α-Al2O3 (R-3c), C on O's site next to interstitial H, net spin 0 μB at charge +1 and 1 μB at charge 0; HSE06 + one-dimensional multiphonon theory (remark: a lower electronic state was found; one vibration describes it poorly; from an extrapolated curve; other routes probably dominate; depends on where the coupling is taken; such values missed their lab check badly, and real capture can be far faster); direct multiphonon capture cross-section at 300 K (electron capture at charge +1) 2.2e-17 cm²; direct multiphonon capture cross-section at 150 K (electron capture at charge +1) 4e-17 cm²; direct multiphonon capture cross-section at 450 K (electron capture at charge +1) 1.6e-17 cm²; direct multiphonon capture coefficient at 300 K (electron capture at charge +1) 4.1e-10 cm³/s; activation energy of the capture cross-section near 300 K (electron capture at charge +1) -0.02 eV
hydroxyl-covered wurtzite-type ZnO(0001) bearing 5.6 bridge-bonded OH groups per square nanometer, C atom (in C10H14InO4; bonded to H and 2 C; one of 2 alike) of the adsorbed product of the step O-H* + In(acac)3 → O-In(acac)2* + Hacac, areal coverage of 0.92 per square nanometer; HSE06 ΔSCF on r2SCAN+rVV10 geometries (remark: not checked against measurements; the slab has an unscreened polarization field; the product may have lower forms); core-level C 1s binding-energy shift (relative to C bonded to H and 2 C in gaseous In(acac)3) -1.43 eV
H/Cu(111) at a coverage of 4.6 atoms/nm², recoil ejection of Cu from the surface, outward kick perpendicular to the surface on the Cu atom (9 Cu-Cu plus 2 Cu-H surface bonds, 0.91 Å below the top atom), 0.66 nm² supercell at 0 K; r2SCAN molecular dynamics (remark: not checked against measurements); outward kinetic energy left to the Cu once it has escaped (estimated after a recoil of 5.359 eV) 0.02 eV; outward kinetic energy left to the CuH once it has escaped (estimated after a recoil of 5.825 eV) 0.59 eV; outward kinetic energy left to the CuH once it has escaped (estimated after a recoil of 7.261 eV) 1.84 eV
heavily aluminum-doped InP (F-43m, 1.2×10²¹ dopant atoms/cm³ on 6.25% of the indium sites), periodic impurity array (q = 0), undoped r2SCAN+rVV10 latt. params., w/o SOC; DFT (r2SCAN) (remark: not checked against measurements); calculated band gap of the undoped host 1.076 eV; calculated gap between the doped cell's filled and empty bands (at the sampled k-points) 1.140 eV
hydroxylated anatase TiO2(001), with 4.7 terminal OH per nm², F atom (bonded to Cl) of intact adsorbed ClF3, coverage 0.78 per nm²; r2SCAN on r2SCAN+rVV10 geometries (remark: the real surface's full reconstruction is left out; partly dissociated, with a bond stretched by over 18%; less sure, as electrons probably drifted into a level that the hole pulls down); Bader charge of F (with the core hole, counting its charge) 0.06 e; adsorbate's gain of Bader electrons with the core hole (which overstates the charge transfer) 0.42
a shorted capacitor of polar (Pca21) Hf0.5Zr0.5O2 (001) between Ta-ended TaN(111) electrodes, 8 cation planes thick, ordered alloy, rock-salt TaN strained to fit the film, abrupt single-domain model, polarization counted from cubic fluorite, with 1/2 O added for each outermost cation at its top interface, at the bottom electrode; TASK on r2SCAN+rVV10 geometries (remark: the same calculation in r2SCAN+rVV10 missed its lab check; an electrode reconstructed; includes any change in the interface's bonding); change in the electron barrier on polarization switching (pointing away from the electrode minus toward it) -0.87 eV
polar orthorhombic (Pca21) Hf0.25Zr0.75O2 with Si on 6.25% of the cation sites, stress-free, one quasi-random Zr23Hf7Si2O64 cell, single domain, axis 1 the long one and 3 along the polarization as counted from fluorite; DFT (LDA) (remark: not checked against measurements; a more distorted form of the stress-free polar phase is lower); piezoelectric constant e33 -2.06 C/m²; piezoelectric constant e31 -1.58 C/m²; piezoelectric constant e32 -1.90 C/m²; piezoelectric constant e15 -0.32 C/m²; piezoelectric constant e24 1.26 C/m²
amorphous In-Ga-Zn oxide (In:Ga:Zn = 2:1:3), Zn atom (bonded to 4 O; 4.00 Å from the defect) at an O vacancy (charge 0; the missing O was bonded to 1 In and 2 Zn; nearest metals Zn at 1.2 Å, In at 1.8 Å, Zn at 2.5 Å, Zn at 3.3 Å and Zn at 3.3 Å); LAK on r2SCAN geometries (remark: such values missed their lab check; a learned potential made the glass); quadrupole coupling C_Q of ⁶⁷Zn -10.2 MHz